DFT results

At the B3LYP-D4/C-PCM level, the reaction intermediate for Si–N bond cleavage by HF2⁻ in the SiCN cluster model Si(OH)3-NHSi(CH3)3 in aqueous solution (3 further explicit waters, etchant at 1 mol/L, associative path; at this point: adduct) shows a Si-N bond distance (bond to the leaving group) of 1.972 angstrom, a new Si–F bond length of 1.721 angstrom and an angle subtended at the central atom by the added group and the leaving group of 177 degrees.

At the r2SCAN+rVV10 level, one H2 molecule on free-standing monolayer 1H-WSe2 with two Se vacancies, one in each face and as close as they can be (remark: r2SCAN+rVV10 missed its lab check on the few such cases measured; the gas bonds to the opening on its way, and may stay there; the molecule splits and forms again on the way; the molecule can also react with the sheet) shows an energy at the translocation transition state relative to the isolated gas species and membrane of 1.06 eV and an energy difference between the permeation transition state and the physisorbed state of 1.14 eV.

According to optB88-vdW//rev-vdW-DF2, the elementary step SiF3N(CH3)2* → SiF2N(CH3)2* + F* on the Si-terminated (011) surface of PtSi (axes b < a < c) (remark: the same calculation in rev-vdW-DF2 missed its lab check) has an activation energy (E_a) relative to the adsorbed reactant state of 0.49 eV and a transition-state energy referenced to the vapor-phase reactant of -0.40 eV.

At the RPBE level, a 6-atom Au cluster on bare β-Mo2N(001) (lowest form found, unreacted with the surface) (remark: the same calculation in r2SCAN+rVV10 missed its lab check; a cluster changed between flat and heaped in this method; the flat form isn't level) shows a −E_form per atom of the adsorbed cluster, relative to isolated adatoms (positive = stable) of -0.16 eV, an energy to remove one atom from the cluster as an isolated adatom of -0.69 eV, a per-atom energy with the bulk metal as zero of -0.29 eV, a binding energy per atom relative to free atoms (positive = bound) of 2.75 eV, a fragmentation energy into adsorbed clusters of 4 and 2 atoms of 0.83 eV and a fragmentation energy into adsorbed clusters of 3 and 3 atoms of 0.40 eV.

At the r2SCAN on HSE06 geometries level, a Ga dopant on a Si site (GaSi) in α-quartz silica (charge 0, spin 1/2, about C1 symmetry, nucleus: O with 1 Si at 1.60 Å and 1 Ga at 1.77 Å, 2.79 Å from the atom with the most spin) (remark: HSE06, which gave the structure, may spread the hole too far) shows a nuclear quadrupole coupling constant of ¹⁷O of -4.15 MHz and a Voronoi spin population of the atom of 0.090 electrons.

According to HISS, two H at a single O vacancy site in amorphous In Zn oxide with In and Zn in the atomic ratio 2:1 (E_F at the CBM, chemical potentials referenced to ½O2 and ½H2) (remark: a learned potential made the glass; not checked against measurements) has a standard deviation of the formation energy over sites, charge state +2 of 0.39 eV and a standard deviation of the formation energy over sites, charge state 0 of 0.37 eV.

At the LAK on r2SCAN geometries level, an O atom (bonded to 1 In and 2 Zn; 3.83 Å from the defect) at interstitial H (charge +1; as a hydroxyl; nearest metals Ga at 2.5 Å, In at 2.7 Å, In at 2.7 Å, In at 2.8 Å and Zn at 3.1 Å) in amorphous InGaZnO4 with a low mass density of 5.53 g cm⁻³ (remark: such values missed their lab check; a learned potential made the glass) shows a C_Q (e²qQ/h) of ¹⁷O of 4.21 MHz.

According to PBE0-D3(BJ)//ωB97X-D3(BJ), the gas-phase dissociative electron attachment e⁻ + Sb(OMe)3 → Sb(OMe)2 + OCH3⁻ (remark: not checked against measurements) has a thermodynamic threshold energy at 0 K of 1.67 eV.